Computed values

Crystal  Space group  System  Theory  Remark  Log10 of the vacancies per host atom needed to trap half of the Br (100 °C)  Log10 of the vacancies per host atom needed to trap half of the Br (400 °C)  Log10 of the vacancies per host atom needed to trap half of the Br (800 °C)
molybdenum (Mo)  Im-3m, no. 229  Br bound to a monovacancy  r²SCAN+rVV10 on rescaled r²SCAN geometries  not checked against measurements; the small cell strains the interstitial, raising its energy  -115.0  -63.8  -40.1